formula	system	functional	remark	result
a-InGaZnO (In:Ga:Zn = 1:4:1)	O atom (bonded to 3 Ga; 2.84 Å from the defect) at interstitial H (charge -1; as H on metal; nearest metals Ga at 1.6 Å, Zn at 2.4 Å, Ga at 2.8 Å, Zn at 2.9 Å and Ga at 3.0 Å)	HSE06 on r²SCAN geometries	such values missed their lab check; a learned potential made the glass; usually not the lowest form at this charge; the sign means little, as η is near 1	electric quadrupole coupling constant C_Q of the O-17 nucleus 4.06 MHz
a-InGaZnO (In:Ga:Zn = 3:1:1)	O atom (bonded to 2 In and 2 Zn; 3.68 Å from the defect) at interstitial H (charge +1; as a hydroxyl; nearest metals Zn at 2.3 Å, In at 2.6 Å, In at 2.6 Å, In at 2.6 Å and In at 3.0 Å)	HSE06 on r²SCAN geometries	such values missed their lab check; a learned potential made the glass; the structure isn't a minimum in HSE06; includes a lasting rearrangement of the glass	electric quadrupole coupling constant C_Q of the O-17 nucleus 2.46 MHz
InGaZnO4 with an amorphous structure	O atom (bonded to 2 In and 2 Zn; 3.44 Å from the defect) at interstitial H (charge +1; as a hydroxyl; nearest metals Zn at 2.6 Å, In at 2.6 Å, Ga at 2.6 Å, In at 2.7 Å and Zn at 2.8 Å)	DFT (r2SCAN)	such values missed their lab check; a learned potential made the glass; includes a lasting rearrangement of the glass; the sign means little, as η is near 1	electric quadrupole coupling constant C_Q of the O-17 nucleus -3.34 MHz; ηQ 0.91
amorphous Ga-Zn-O with Ga:Zn = 1:1	O atom (bonded to 1 Ga and 3 Zn; 2.31 Å from the defect) at interstitial H (charge -1; as H on metal; nearest metals Ga at 1.5 Å, Zn at 2.1 Å, Ga at 2.7 Å, Zn at 2.9 Å and Ga at 3.1 Å)	HSE06 on r²SCAN geometries	such values missed their lab check; a learned potential made the glass; usually not the lowest form at this charge	electric quadrupole coupling constant C_Q of the O-17 nucleus -2.49 MHz
amorphous Ga-Zn-O with Ga:Zn = 2:1	O atom (bonded to 2 Ga and 1 Zn; 2.74 Å from the defect) at an O vacancy (charge 0; the missing O was bonded to 2 Ga and 1 Zn; nearest metals Ga at 1.5 Å, Ga at 1.6 Å, Zn at 1.6 Å, Zn at 3.7 Å and Ga at 3.8 Å)	HSE06 on r²SCAN geometries	such values missed their lab check; a learned potential made the glass	electric quadrupole coupling constant C_Q of the O-17 nucleus 4.19 MHz
amorphous In-Ga-O with In:Ga = 3:1	O atom (bonded to 3 In and 1 Ga; 3.74 Å from the defect) at interstitial H (charge -1; as a hydroxyl; nearest metals In at 2.6 Å, In at 2.6 Å, In at 3.0 Å, In at 3.0 Å and Ga at 3.2 Å)	DFT (r2SCAN)	such values missed their lab check; a learned potential made the glass; it may ionize in a larger cell; metals trap two of the electrons, and in HSE06 such forms are almost never as stable as charge +1; includes a lasting rearrangement of the glass	electric quadrupole coupling constant C_Q of the O-17 nucleus -2.74 MHz; ηQ 0.70
amorphous Ga-Zn-O with Ga:Zn = 5:1	O atom (bonded to 3 Ga; 2.60 Å from the defect) (the higher in coupling of 2 such) at an O vacancy with one H 2.4 Å away (charge -1; as H on metal; the missing O was bonded to 2 Ga and 1 Zn; the metals nearest to the vacant site are Ga at 1.5 Å, Zn at 1.7 Å, Ga at 2.1 Å, Ga at 2.6 Å and Ga at 2.9 Å)	DFT (r2SCAN)	such values missed their lab check; a learned potential made the glass; metals trap two of the electrons	electric quadrupole coupling constant C_Q of the O-17 nucleus 6.30 MHz; ηQ 0.38
a-InGaZnO (In:Ga:Zn = 2:1:2)	O atom (bonded to 2 In and 2 Zn at 1.92 to 2.21 Å), quenched structure 7, no defects	HSE06 on r²SCAN geometries	such values missed their lab check; a learned potential made the glass	electric quadrupole coupling constant C_Q of the O-17 nucleus -3.25 MHz